In substituting for Si in plane 5 (site 3, 4 Si neighbors) at the a-Ti0.50Si0.50/Si interface, sample 8
functional: r2SCAN (VASP, relaxed, k points: 4, spin orbit: False)
segregation energy relative to the bulk: -0.25 eV
change in n-type Schottky barrier height: 0.461 eV
dopant-induced volume change: 8.11 Å³

As substituting for Si in plane 2 (site 1, 4 Si neighbors) at the a-Co0.50Si0.50/Si interface, sample 2
functional: HSE06 with spin–orbit coupling
segregation energy relative to the bulk: -1.05 eV
change in n-type Schottky barrier height: -0.430 eV

phosphorus dopant replacing germanium at site 2 of atomic plane 1 (coordinated by 2 Ge and 2 Si) at the interface between Si0.5Ge0.5 and amorphous Ti0.50(Si,Ge)0.50, sample 7
functional: HSE06 with spin–orbit coupling
segregation energy relative to the bulk: -0.66 eV
change in n-type Schottky barrier height: -0.515 eV

B_Si at the a-Ti0.50Si0.50/Si contact (sample 23, plane 1, site 1, neighbours: 1 Ti, 4 Si)
functional: HSE06 with spin–orbit coupling
segregation energy relative to the bulk: -0.89 eV
change in n-type Schottky barrier height: 0.210 eV